First-principles data

Al2Te5 (Cmc21)
functional: HSE06+D3
remark: without LO-TO splitting
top zone-centre optical mode: 393 cm⁻¹

SrTiN2 (R-3m)
functional: PBEsol
remark: without LO-TO splitting
top zone-centre optical mode: 619 cm⁻¹

Sn3Si2 (Imm2)
functional: PBEsol
remark: without LO-TO splitting
top zone-centre optical mode: 376 cm⁻¹

ZrIrSi (Pnma)
functional: PBEsol
remark: without LO-TO splitting
top zone-centre optical mode: 402 cm⁻¹

Zr2S3Te (P3m1)
functional: r2SCAN+rVV10
remark: without LO-TO splitting
top zone-centre optical mode: 331 cm⁻¹

Li2SiSSe2 (Cmc21), on the lattice of Li2GeSSe2
functional: PET-OMAD-S (machine-learned potential)
remark: without LO-TO splitting
top zone-centre optical mode: 468 cm⁻¹

In3TeSeS (P3m1)
functional: PBEsol
remark: without LO-TO splitting
top zone-centre optical mode: 150 cm⁻¹

AgZnAsO4 (I-4)
functional: r2SCAN
remark: without LO-TO splitting
top zone-centre optical mode: 831 cm⁻¹

CdPb2I6 (C2/m)
functional: r2SCAN+rVV10
remark: without LO-TO splitting
top zone-centre optical mode: 122 cm⁻¹

Zr3VP4 (P3m1)
functional: PET-OMat-S (machine-learned potential)
remark: without LO-TO splitting
top zone-centre optical mode: 377 cm⁻¹

Ti2SiGeO8 (I-4m2)
functional: PBEsol
remark: without LO-TO splitting
top zone-centre optical mode: 969 cm⁻¹

Li2Sc2STe3 (C2)
functional: MACE-MPA-0 (machine-learned potential)
remark: without LO-TO splitting
top zone-centre optical mode: 301 cm⁻¹

Pt3Cu2Ge (Cmmm), on the lattice of Ni3Cu2Ge
functional: PBEsol
remark: without LO-TO splitting
top zone-centre optical mode: 348 cm⁻¹

Al4NP2Bi (P-4m2), on the lattice of Al4NP2Sb
functional: PBEsol
remark: without LO-TO splitting
top zone-centre optical mode: 481 cm⁻¹

HfAuGa (F-43m)
functional: r2SCAN
remark: without LO-TO splitting
top zone-centre optical mode: 175 cm⁻¹

V4C (I41/amd)
functional: PET-OMAD-S (machine-learned potential)
remark: without LO-TO splitting
top zone-centre optical mode: 712 cm⁻¹